First-principles data

crystal, symmetry, case, method, remark, A_iso(¹⁷⁷Hf) [MHz], ¹⁷⁷Hf anisotropic hyperfine parameter b (A∥ = a + 2b) [MHz]
monoclinic HfO2, P21/c, "Si on Hf's site next to Zr on Hf's site, charge -1, spin 1/2, about C1 symmetry, nucleus: Hf with 7 O at 2.03 to 2.24 Å, 3.46 Å from the atom with the most spin", PBEsol on HSE06 geometries, the isotropic part lacks core polarization, 16.2, 0.98